| crystal | space group | theory | net moment [μB per atom] |
|---|---|---|---|
| ScZrCN | P4/nmm, no. 129 | DFT (r2SCAN) | 0.00 |